* Ca$_2$MgTe$_3$ (No. 12): r2SCAN+rVV10 bulk modulus K 44 GPa
* Nb$_2$WSi$_2$ (No. 127): r²SCAN bulk modulus K 226 GPa